Calculated properties

Q: What does DFT (r2SCAN) give for K2Pb(OH)6 (potassium hexahydroxyplumbate) (space group R-3, #148) (at 300 K)?
A: The heat capacity weighted anharmonic linewidth percent of frequency is 3.7.

Task: estimate the r2SCAN+SOC result for LaMn2Al3 (space group P6/mmm).
Answer: orbital moments (spins along c, La) 0.010 μB, orbital moments (spins along c, Mn) 0.000 μB, orbital moments (spins along a, La) -0.002 μB and orbital moments (spins along a, Mn) 0.010 μB

Q: What does r2SCAN+rVV10 give for Zn(0001)/N-terminated ε-Fe2N-structured Ta2N(−12−11)?
A: The work of adhesion (at most twice the metal's surface energy) is 1.41 J/m².

Task: estimate the DFT (r2SCAN) result for BaSrAu2Ga2 (space group P-3m1, #164).
Answer: field gradient Vzz (Au) 31.5 ×10²¹ V/m², field gradient's asymmetry (Au) 0.00, quadrupole coupling size (Au) 416 MHz and highest NQR line (Au) 208 MHz

Q: What does hybrid DFT (HSE06) give for Cu2O2F (space group C2/c, #15)?
A: The sizes of the largest moments within atomic spheres (Cu) is 0.67 μB.

Q: What does r2SCAN+rVV10 with HSE06 band edges give for Mn on In's site in Na3Tm2InSe6 (space group C2/m) (in the growth that favours it most)?
A: The formation energy with Fermi level in mid gap is 0.00 eV.

Q: What does DFT (r2SCAN) give for a substitutional Hf impurity at the Al site neighboring a substitutional Hf impurity at the Al site in rhombohedral lanthanum aluminium oxide (space group R-3c, #167) (remark: the host may rearrange around Hf_Al–Hf_Al(-1); the host may rearrange around Hf_Al–Hf_Al(-2); at or just beyond a band edge in HSE06)?
A: The transition level above valence band (-1/-2) is 4.67 eV.

Task: estimate the r2SCAN+rVV10 result for Ag3(CO3)2 (space group P-1, #2).
Answer: hole mass (at 17° from the normal to the ab plane) 0.30 m_e and hole mass (at 17° from [110]) 1.6 m_e

Task: estimate the DFT (r2SCAN) result for Sr6Ga5 (space group Immm, #71).
Answer: elastic constant (C55) 10.6 GPa

Q: What does DFT (r2SCAN) give for AlGaN2(0001) with a Mg2Er overlayer?
A: The interface energy is -0.60 J/m².

Task: estimate the DFT (r2SCAN) result for NiPd7 (space group Fm-3m, #225).
Answer: states at the Fermi level per eV per atom of its element (Ni 3d) 1.01 and states at the Fermi level per eV per atom of its element (Pd 4d) 1.06

Task: estimate the r2SCAN+rVV10 result for LaAuBi2 (space group P4/nmm).
Answer: field gradient Vzz (Au) -3.73 ×10²¹ V/m² and field gradient's asymmetry (Au) 0.00

Task: estimate the DFT (r2SCAN) result for Mn2Pd3Pt2 (space group C2/m).
Answer: field gradient Vzz (Pt) -2.99 ×10²¹ V/m² and field gradient's asymmetry (Pt) 0.28

Q: What does r2SCAN+SOC give for holes in the valence band of Ag4CdGe2S7 (space group Cc, #9) (remark: The undoped crystal's own electrons and holes change the coefficient by 10 μV/K or more up to 10¹⁸ per cm³ at 900 K, and the second set's often at heavier doping and lower temperature too. Those values hang on the gap, and on giving electrons and holes the same relaxation time. r2SCAN usually makes a gap too narrow. HSE06 gives these bands a gap of 1.85 eV)?
A: The Seebeck coefficient at 300 K (doping 1e+21 per cm³) is 56 μV/K.

Task: estimate the r2SCAN+rVV10 with HSE06 band edges result for a BeO(10-10) [P6_3mc]/PbS(100) [Fm-3m] stack (remark: this method missed its lab check).
Answer: conduction offset (film less substrate) 5.62 eV

Task: estimate the DFT (r2SCAN) result for CaAu2Ga (space group Pnma, #62).
Answer: field gradient Vzz (Au) -24.6 ×10²¹ V/m² and field gradient's asymmetry (Au) 0.49